According to HSE06 on r2SCAN geometries, an In atom (bonded to 7 O; 3.17 Å from the defect) at interstitial H (charge -1; as H on metal; nearest metals Ga at 1.6 Å, In at 2.1 Å, In at 2.6 Å, In at 3.2 Å and In at 3.5 Å) in a-In-Ga-O (cation ratio In:Ga = 2:1) (remark: such values missed their lab check, which had only other elements; a learned potential made the glass; usually not the lowest form at this charge) has a QCC C_Q for In-115 of -389 MHz.
At the HSE level, the polar Pca2₁ phase of ZrO₂ doped with C on 1.56% of anion sites and compensated by vacancies on 1.56% of O sites (stress-free, Zr32CO62 cell) shows a mean static k value at fixed strain of 26.8, an εaa(0) at fixed strain, a being the long axis of 21.0, an ε22(0), electronic plus ionic, at fixed strain of 28.7 and a κ along the polar axis c (static, fixed strain) of 30.7.
According to r2SCAN+rVV10//rev-vdW-DF2, N2H4 adsorbed on Ru(0001) precovered with 1.9 chd per nm² (1.59 nm² cell, chd: 1,3-cyclohexadiene) (remark: the same calculation in rev-vdW-DF2 missed its lab check on clean surfaces) has an adsorption energy (negative values indicate binding) of -1.24 eV.
According to r²SCAN, an isolated 0.21 nm thick (11-20) slab of Al₃Ir (No. 194) (1 atomic layer) (remark: this method missed its lab check on elements' work functions; partly reconstructed from the ideal cut) has a WF of 4.78 eV.
At the HSE06 on r2SCAN geometries level, cleavage on the (111) plane of LiF (Fm-3m) (cut between atomic planes 1.15 Å apart, with Li outermost on one side and F on the other) (remark: not checked against measurements; a lower structure may be missing; may depend on the slab's thickness) shows an ideal work of separation to form two surfaces relaxed with (1×1) periodicity of 9.85 J m-2.
At the PBEsol ΔSCF on r2SCAN+rVV10 geometries level, an N atom (in a molecule with no bond to the surface; bonded to N and C) of intact adsorbed benzotriazole on hydroxylated alpha-phase Al₂O₃ (0001) with 15.3 × 10¹⁴ bridging OH groups per cm² (coverage 0.73 per nm²) (remark: its lab check passed, but had no case like this) shows an EB(N 1s) (adsorbate-free surface E_vac = 0, calibrated to one experimental line) of 404.05 eV.
According to LAK on r2SCAN geometries, an O atom (bonded to 3 Ga; 2.77 Å from the defect) at an O vacancy holding two H (charge +2; as one H on metal and a hydroxyl; the missing O was bonded to 2 Ga and 1 Zn; nearest metals Ga at 1.9 Å, Ga at 1.9 Å, Ga at 3.5 Å, Zn at 3.8 Å and Ga at 3.8 Å) in a-Ga-Zn-O (cation ratio Ga:Zn = 1:1) (remark: such values missed their lab check; a learned potential made the glass; includes a lasting rearrangement of the glass) has a NQCC C_Q for ¹⁷O of 3.95 MHz.
At the level of a mean-field microkinetic model on rev-vdW-DF2 (worse than guessing on published processes), thermal ALD of NiAl on Al/Ni-terminated NiAl(110) from Ni(dmap)2, then Al(N(CH3)2)3, then H2 (doses: 10 Pa for 2 s then 100 Pa for 10 s then 100 Pa for 10 s, with 5 s purges, dmap: 1-dimethylamino-2-propoxide) (remark: this model missed its lab check; growth from the precursor alone may be false; the model has no sink for the precursor's carbon, so any that stays limits growth; saturation is unsure, as dense layers rebuild the surface; growth, off the film's composition, with solid Al2O3 favoured; the amount may depend on the film's assumed reach; the co-reactant alone keeps depositing its own metal) shows a net Al GPC at 400 °C of 29 atoms/nm² and a net Ni GPC at 400 °C of 16 atoms/nm².
At the HSE06 on r2SCAN geometries level, a Ga atom (bonded to 5 O; 3.86 Å from the defect) at an O vacancy with one H 2.4 Å away (charge -1; as H on metal; the missing O was bonded to 4 Ga; the metals nearest to the vacant site are Ga at 1.2 Å, Ga at 1.5 Å, Ga at 3.2 Å, Ga at 3.4 Å and Ga at 3.4 Å) in amorphous Ga2O3 (remark: such values missed their lab check; a learned potential made the glass; metals trap two of the electrons) shows a C_Q (e²qQ/h) of ⁷¹Ga of 14.9 MHz.
According to r²SCAN, an O atom (bonded to 3 Ga; to 2 Ga and 1 Zn without the defect; 1.49 Å from the defect) at an O vacancy (charge +2; the missing O was bonded to 3 Ga; nearest metals Ga at 1.7 Å, Ga at 1.9 Å, Ga at 2.5 Å, Ga at 3.3 Å and Zn at 3.3 Å) in amorphous Ga-Zn oxide (Ga:Zn = 2:1) (remark: such values missed their lab check; a learned potential made the glass; includes a lasting rearrangement of the glass) has a NQCC C_Q for ¹⁷O of 6.30 MHz and an EFG asymmetry parameter η of 0.37.
According to RPBE//r2SCAN+rVV10, the reaction N-WCl4* + NH3 + NH3 → N-WCl3(NH2)* + NH3·HCl (co-reactant's ligand exchange; following N-H* + WCl5 → N-WCl4* + HCl; the grafted W is bonded to one N of the surface; one surface proton has also moved) on β-Si₃N₄(0001) surface with 6.0 NH₂/nm² and 6.0 NH/nm² (1.50 nm² cell) (remark: not checked against measurements) has a coadsorption energy of the two molecules prior to reaction (negative when bound) of -0.57 eV and an energy change from separated reactants to products still adsorbed on the surface of 0.03 eV.
According to r²SCAN, F bound to the V vacancy in VSi₂ (No. 180) (F next to 3 Si, including the vacancy's formation, F taken from HF with release of H2, removed V referred to the pure element) (remark: not checked against measurements) has a solution energy without ZPE correction of 4.84 eV and a dissolution energy including zero-point vibrational energy of 4.77 eV.
At the HSE level, the scandium-tantalum pair (Sc(Zr)–Ta(Zr)) in monoclinic ZrO₂ (charge -1, spin 1/2, about C1 symmetry, nucleus: O with 3 Zr at 2.15 to 2.27 Å and 1 Ta at 2.16 Å, 2.16 Å from the atom with the most spin) shows a ¹⁷O A_iso of 0.90 MHz, an axial component of the ¹⁷O hyperfine tensor, (A∥ − A_iso)/2 of -3.77 MHz, an eQV_zz/h at the ¹⁷O nucleus of -1.09 MHz, an EFG asymmetry parameter η of 0.89, a Voronoi atomic spin population ρ of 0.038 electrons and a PAW-sphere p spin population of the atom of 0.007 electrons.
At the GGA-PBEsol level, the band of the O-H stretch of hydrogen-bonded OH bonded to two Hf (one mode per cell) at the reacting site after the step O-H* + SiH3(NSi2H6) → O-SiH3* + disilazane on hydroxylated monoclinic HfO₂(-111) slab carrying 2.3 bridging and 2.3 terminal OH groups per square nanometer (1.3 nm² cell) (remark: not checked against measurements; the product may have lower forms) shows an IR intensity per cell with the field normal to the surface of 35 km/mol.
According to HISS, an oxygen monovacancy (V(O)) in ZrSiO₄ (No. 141) (net spin 1 μB at charge +1 and 0 μB at charge 0) (remark: one charge is never the lowest (negative U)) has a mass-weighted lattice relaxation ΔQ between the +1 and 0 charge states of 2.59 amu^½ Å and a maximum ionic displacement between the +1 and 0 charge states of 0.25 Å.
At the r²SCAN level, an O atom (bonded to 2 In and 1 Ga; 3.49 Å from the defect) at an O vacancy (charge 0; the missing O was bonded to 3 In; nearest metals In at 1.5 Å, In at 2.3 Å, In at 2.8 Å, In at 3.8 Å and In at 3.9 Å) in amorphous multicomponent oxide with In, Ga and Zn cations in a mole ratio of 4:1:1 (remark: such values missed their lab check; a learned potential made the glass; includes a lasting rearrangement of the glass) shows a NQCC C_Q for ¹⁷O of 3.98 MHz and an EFG asymmetry parameter η of 0.62.
According to rev-vdW-DF2, Pd in place of one Ta atom in the top plane of the Ta(110) surface has a Pd height above the topmost atoms of the clean surface of -0.11 Å, an off-center displacement of Pd of 0.11 Å, a distance from the palladium atom to its nearest tantalum neighbor of 2.71 Å, a QTAIM charge of Pd of -1.05 e and a maximum host-atom displacement of 0.04 Å.
According to HSE06//r2SCAN+rVV10, the removal of one surface atom as InBr(g) on InP(110) surface carrying 8.2 adsorbed bromine atoms per nm², with no adsorbates beforehand (1.47 nm² cell) (remark: not checked against measurements; a rebuilt layer, which a real surface needn't reach; an upper bound) has a ΔE_rem (minimum over sites found, any ligands supplied by the surface) of 2.43 eV.
At the HSE06 ΔSCF on r2SCAN+rVV10 geometries level, an F atom (bonded to Hf; one of 4 alike) of intact adsorbed HfF4 on F/a-SiO₂ at 4.1 F atoms nm⁻² (coverage 0.69 per nm²) (remark: not checked against measurements; one small patch, and a learned potential made the glass; the surface is metastable, as it has a lower form) shows a ΔBE(F 1s) vs. F bonded to Hf in HfF₄(g) of -1.66 eV.
According to rev-vdW-DF2 on r2SCAN+rVV10 geometries, the reaction Si-H + NH3 → Si-NH2 + H2 of one molecule with one Si-H bond in H₁₂Si₁₀₈ model of a-Si:H with 10% H (at one 1.51 Å bond picked for a low product, with the attacked Si bonded to 1 H and 3 Si, and the leaving H to 1 Si) (remark: not checked against measurements; a learned potential made the glass; some cells of the glass have a lower form) has a pre-reactive complex energy relative to the separated reactants (free molecule and empty glass) of 0.05 eV.
According to transition-state theory on RPBE//r2SCAN+rVV10, the reaction O-H* + O-TaCl4* → (O)2TaCl3* + HCl (later ligand exchange; following O-H* + TaCl5 → O-TaCl4* + HCl; the grafted Ta is bonded to one O of the surface; one surface proton has also moved) on OH-covered a-Ta₂O₅ with 4.7 OH nm⁻² (1.27 nm² cell) (remark: r2SCAN+rVV10 missed its lab check on barriers; may be largely strain; one patch of a glass that a learned potential made) has a log10 k (k in s⁻¹) at 100 °C of 3.2, a log10 k (k in s⁻¹) at 200 °C of 5.1, a log10 k (k in s⁻¹) at 300 °C of 6.4 and a log10 k (k in s⁻¹) at 400 °C of 7.2.
According to HISS, P on Si's site near the interface of Si3N4 on Si(001) (9.3 Å into the Si from interface 1) (remark: one site in one model; shallow levels aren't counted) has a charge state stable for all Fermi levels in the Si band gap of 1 e.
At the RPBE//r2SCAN+rVV10 level, the removal of one surface atom as CI4(g) on 4H-SiC(000-1) with a full H monolayer on the surface C atoms, after 9.2 nm⁻² of the H have been replaced by I (0.98 nm² cell) (remark: not checked against measurements; an upper bound; on the hexagonally stacked one of this polytype's two terraces; this coverage is unstable against its neighbours, or a lower structure was missed) shows a ΔE_rem (minimum over sites found, any ligands supplied by the surface) of -3.11 eV.
At the r²SCAN level, the magnesium-vacancy pair (Mg(C)–V(C)) in cubic diamond (C) (net spin 0 μB at charge 0 and 1 μB at charge -1, in a metastable form at charge -1) (remark: may be a broken-symmetry spin state; such values missed their lab check) shows an emission linewidth at 0 K for hole capture by the -1 charge state of 0.22 eV.